Computed values

formula & system & method & result \\
\hline
the reactant complex of the gas-phase silylation InF3 + SiH2Cl2 → In(SiHCl2)F2 + HF & singlet & ωB97X-D3(BJ) & indium–fluorine distance for the bond that the reaction cleaves 1.98 angstrom; indium-fluorine bond order from Mayer analysis for the bond that the reaction breaks 0.66; hydrogen–silicon distance for the bond that the reaction cleaves 1.46 angstrom; hydrogen-silicon bond order from Mayer analysis for the bond that the reaction breaks 0.96; In–Si distance (bond formed in the reaction) 3.49 angstrom; MBO of the In–Si bond that forms in the reaction 0.00 \\
the product complex of the gas-phase ligand exchange InF3 + In(CH3)3 → In(CH3)F2 + In(CH3)2F & singlet & ωB97X-D3(BJ) & indium–fluorine distance for the bond that the reaction cleaves 2.09 angstrom; indium-fluorine bond order from Mayer analysis for the bond that the reaction breaks 0.43; indium–carbon distance for the bond that the reaction cleaves 5.02 angstrom; indium-carbon bond order from Mayer analysis for the bond that the reaction breaks 0.00; In–C distance (bond formed in the reaction) 2.11 angstrom; MBO of the In–C bond that forms in the reaction 1.12 \\